Simulation summary

Within PBE+D3, ordered Cd0.5Zn0.5S (Ima2) (ε_biax = -4.5% in the (100) plane, all other strains zero) is found to have a computed E_g of 1.6 eV.
cubic barium chloride (Fm-3m) (-1.5% strain applied along the [001] axis) was studied in DFT-LDA, where its computed E_g equals 5.2 eV.